compound; space group; method; result
Sc4IrPd2Zn; R-3m; DFT-r2SCAN; "Zn quadrupolar coupling magnitude 1.50 MHz; highest-frequency Zn NQR line 0.450 MHz"
Pd5Sn; Cmme; DFT-r2SCAN; "average net Bader charge per Pd atom -0.18 e; average net Bader charge per Sn atom 0.89 e"
Ba4PbS5; I4; r2SCAN+rVV10; "E above hull 4 meV/atom; atomisation energy per atom 4.83 eV per atom; theoretical density 4.83 g/cm3; spin-orbit-corrected formation energy per atom -2.067 eV per atom"
Sr3MgGa2; P4/mmm; DFT-r2SCAN; "average volume of strontium atoms by Bader partitioning 22.4 Å³; average volume of magnesium atoms by Bader partitioning 43.6 Å³; average volume of gallium atoms by Bader partitioning 39.2 Å³"
CsGe; P-43n; DFT-r2SCAN; "average net Bader charge per Cs atom 0.70 e; average net Bader charge per Ge atom -0.70 e"
Rh3Be5; Cmmm; DFT-r2SCAN; ρ × λ (worst axis) 27.3 ×10⁻¹⁶ Ω m²
Mg2MnI6; P-31m; r2SCAN+U+rVV10 shifted to the HSE06 gap; "no(589 nm) 2.17; refractive index at 589 nm for light polarized along c 2.12"
CaGeP2; C2/c; DFT-r2SCAN; "electron effective mass me* at 13° from a 0.39 m_e; conduction-band effective mass along b 0.48 m_e; electron effective mass at 13° from c* 4.5 m_e"
ThTe; Pm-3m; r2SCAN+rVV10; "Re εr at 633 nm wavelength 0.66; imaginary permittivity ε″ at 633 nm 11"
GaNb2Te4; C2/m; r2SCAN+rVV10; "ε″ (interband, 3 eV) 16; ε″ (interband, 5 eV) 12"
Zr2Mn5AlB2; P4/mbm; DFT-r2SCAN; "saturation magnetic polarisation Js 0.85 T; spin polarization ratio at the Fermi level -67 %"
ZnV2O6; Amm2; DFT-r2SCAN; "conduction-band effective mass along b 1.2 m_e; effective electron mass in the a direction 1.9 m_e; electron m* (∥ c) 12 m_e"
SrCaPt2Ga2; P-3m1; DFT-r2SCAN; "occupation n_5d per Pt atom 9.2; EF-referenced center of mass of the occupied Pt 5d partial DOS -3.27 eV; occupation n_4s per Ga atom 1.5; EF-referenced center of mass of the occupied Ga 4s partial DOS -6.51 eV; occupation n_4p per Ga atom 2.4; EF-referenced center of mass of the occupied Ga 4p partial DOS -2.75 eV"
TiRhAu2; P4/nmm; DFT-r2SCAN; "reflectance trough wavelength 670 nm; R at the reflectance dip 52 %"
La9Bi5O5; P4/n; r2SCAN+rVV10; "average volume of lanthanum atoms by Bader partitioning 23.2 Å³; average volume of bismuth atoms by Bader partitioning 47.9 Å³; average volume of oxygen atoms by Bader partitioning 14.6 Å³"
Pt3In7; Im-3m; DFT-r2SCAN; "ωp 4.60 eV; root-mean-square Fermi velocity 9.17 ×10⁵ m/s; ρλ 21.9 ×10⁻¹⁶ Ω m²"
La2IrZn2; C2/m; DFT-r2SCAN; "ε″ (interband, 3 eV) 13; ε″ (interband, 5 eV) 6.0"
RbAg2F7; C2/c; DFT-r2SCAN; "occupation n_4p per Rb atom 6.0; rubidium 4p band centre (filled states only, valence band top at zero) -6.94 eV; occupation n_4d per Ag atom 8.9; silver 4d band centre (filled states only, valence band top at zero) -3.19 eV; occupation n_2p per F atom 5.6; fluorine 2p band centre (filled states only, valence band top at zero) -2.30 eV"
RbBiAuCl6; C2; DFT-HSE06; theoretical E_gap 1.74 eV
Sc3RhIn2AlGe2; Amm2; DFT-r2SCAN; "average volume of scandium atoms by Bader partitioning 12.1 Å³; average volume of rhodium atoms by Bader partitioning 26.4 Å³; average volume of indium atoms by Bader partitioning 21.5 Å³; average volume of aluminum atoms by Bader partitioning 8.9 Å³; average volume of germanium atoms by Bader partitioning 27.9 Å³"
Mg2Ag2Sn; P4/mbm; DFT-r2SCAN; "main component Vzz of the EFG tensor at Sn 4.75 ×10²¹ V/m²; Sn quadrupolar asymmetry parameter ηQ 0.00"
SrBi2Nb2O9; Cmc21; DFT-r2SCAN; "occupation n_6s per Bi atom 1.8; bismuth 6s band centre (filled states only, valence band top at zero) -7.84 eV; occupation n_6p per Bi atom 1.3; bismuth 6p band centre (filled states only, valence band top at zero) -3.12 eV; occupation n_4d per Nb atom 2.5; niobium 4d band centre (filled states only, valence band top at zero) -3.66 eV"
YPd5Au2; I4/mmm; DFT-r2SCAN; "ωp 3.91 eV; root-mean-square Fermi velocity 5.20 ×10⁵ m/s; ρλ 19.4 ×10⁻¹⁶ Ω m²; lowest plasma frequency ωp 3.80 eV; maximum plasma energy ħω_p 3.96 eV; best-axis ρλ 18.5 ×10⁻¹⁶ Ω m²"
KCuP3O9; P1; DFT-HSE06; maximum magnitude of the atomic-sphere moment μ(Cu) 0.82 Bohr magnetons
Ca2SnGe2; P4/mbm; DFT-HSE06; theoretical E_gap 0.00 eV
Ta2Ru3Ge; P4/mmm; DFT-r2SCAN; formation energy from the elements -0.33 eV per atom
CaAl2Se2S2; Cccm; DFT-HSE06; "theoretical min. direct gap 4.44 eV; theoretical band gap in the presence of spin-orbit coupling 4.30 eV"
LuRhIn; Pnma; DFT-r2SCAN; bulk modulus K 113 GPa
La2Rh2Ir3B4; Fmmm; DFT-r2SCAN; "bare Drude plasma energy 2.75 eV; smallest principal Drude plasma energy ħω_p 1.76 eV; lowest plasmon energy ħω_pl 13.34 eV; total solar absorptance of an opaque surface 49 %; fraction of daylight transmitted by a 10-nm-thick film 23 %; spectral extent of optical hyperbolicity 0.04 eV"
LiTl2YBr6; P2_1/c; r2SCAN+rVV10; theoretical E_gap 3.84 eV
Nb3IrPt2; P4/mmm; DFT-r2SCAN; atomic volume 16.1 Å3/atom
TlZnCrF6; P312; r2SCAN+U; "E above hull 20 meV/atom; theoretical density 4.94 g/cm3; spin-orbit-corrected formation energy per atom -2.643 eV per atom"